Calculated properties

r2SCAN meta-GGA predicts that Ru2P2SeS [P-1] (ordered P-1 structure with 64% unlike-atom pairs) has a total energy minus that of the P-1 configuration in which 36% of pairs are unlike of 2.625 meV/atom.